Calculated properties

Within HISS, a neutral P antisite on the Pt site (next to 3 Sb) in ordered LaPtSb₀.₅P₀.₅ (space group #156) (calculated in a cell of 24 atoms) is found to have an average DOS within approximately ±0.4 eV of the Fermi level of 0.357 states/eV per atom. Within DFT (r2SCAN), Bi substituting for Te (3-fold site) in Cr4VTe8 (space group P-3m1) (1 in 16) is found to have an average DOS within approximately ±0.4 eV of the Fermi level of 0.480 states/eV per atom, a spin polarization around the Fermi energy of 49.74 % and a highest spin magnetic moment among all atomic sites of 3.582 μ_B. Within PET-OMat-S (machine-learned potential), a neutral Rh vacancy in Al₂GaCuRh₂Hf₃ (space group #8) (27 atoms per supercell, pure elements as reference) is found to have an E_form of 2.70 eV. Within rev-vdW-DF2, SnPt2S6 (space group C2/m) is found to have a ΔEf of -0.51 eV per atom. Ga₄Ru₃Fe (space group #123) was studied in BEEF-vdW, where its magnetic moment per atom equals 0.28 μ_B/atom. Within DFT (r2SCAN), Ir on the Au site (next to 10 Au and 2 Sn) in ζ′-SnAu₅ (1-in-20 replacement) is found to have an a-axis lattice constant of 5.114 Å, a lattice parameter c of 14.53 Å, a ⟨d⟩ from the doped site to its 12 NNs of 2.918 Å and a change in average atomic volume of -0.847 %. The (010) surface of Hg3Se2Te (space group Cc) (13.3 Å film) was studied in DFT (PBEsol), where its E_vac − E_VBM equals 5.05 eV. Within DFT (PBEsol), CoBaGe (space group #129) is found to have an elastic modulus C13 of 14.80 GPa, an elastic modulus C33 of 20.78 GPa, an elastic modulus C44 of 5.99 GPa, a highest spin magnetic moment among all atomic sites of 0.026 μ_B and a VRH Poisson's ratio of 0.250. A neutral Pt antisite on the Te site in BiPt₂Te₃ (space group #164) (calculated in a cell of 36 atoms) was studied in DFT (r2SCAN), where its average outward displacement of the defect's nearest neighbors equals -0.043 Å and its maximum atomic displacement in the host lattice equals 0.643 Å. A neutral As-on-Sb antisite in InAl3As3Sb (space group R3m) (32-atom cell) was studied in TPSSh, where its computed largest energy gap near the Fermi level equals 1.241 eV and its computed occupied-unoccupied gap equals 1.241 eV. A (112̄0) slab of InZrSeS (space group #160) (5.4 Å thick layer) was studied in DFT (r2SCAN), where its average DOS within approximately ±0.2 eV of the Fermi level equals 0.264 states/eV per atom. ordered Cs₁.₅Rb₀.₅PdH₂ (space group #38) was studied in N12, where its maximum phonon frequency at Γ (simulation cell) equals 1664 cm-1 and its mixing enthalpy with respect to I4/mmm Cs₂PdH₂ and I4/mmm Rb₂PdH₂ equals 4.123 meV/atom.